Computed values

C_i at an asymmetric Σ27 GB in bcc W ((1 -4 1)/(-11 -4 5), 35.4°) (site ranked 70 of 77 from the most stable by a learned potential, 0.78 solute atoms per nm²) was studied in PBEsol (remark: not checked against measurements), where its segregation energy from its most stable site in bulk W (negative if bound) equals -0.22 eV.